{"compound": "ordered Hf0.5Zr0.5Se2", "space_group": "R-3m, No. 166", "system": "(0001) biaxial strain, ε = -1.5%", "method": "DFT-PBEsol", "lattice constant a [Å]": 4.873, "lattice constant c [Å]": 18.14, "density [g/cm³]": 7.821, "mean distance to the nearest neighbour [Å]": 2.670, "shortest distance from Hf to its first shell of neighbours [Å]": 2.643, "longest distance from Hf to its first shell of neighbours [Å]": 2.832}
{"compound": "CrCo4SbO8", "space_group": "C2/m, No. 12", "method": "PBE+U", "lattice constant a [Å]": 10.52, "lattice constant b [Å]": 5.991, "lattice constant c [Å]": 6.124, "β of the conventional cell [°]": 124.1}